DFT results

formula & system & method & remark & net atomic charge on the attacked Ta (Bader) [e] & atoms-in-molecules (AIM) net charge of the leaving nitrogen [e] & QTAIM charge of the molecule's attacking H atom [e] & atoms-in-molecules (AIM) net charge of the transferred hydrogen [e] \\
\hline
Ta$_{3}$N$_{5}$ (amorphous) & reaction Ta-N + H2 → Ta-H + H-N of one molecule with one Ta-N bond, at one 2.15 Å bond picked as typical, with the attacked Ta bonded to 6 N, and the leaving N to 4 Ta at angles of 77°, 103° and 163° to the bond, with the molecule beside it, before it reacts & r2SCAN+rVV10 & a learned potential made the glass; other bonds change too & 2.55 & -1.57 & -0.01 & -0.02 \\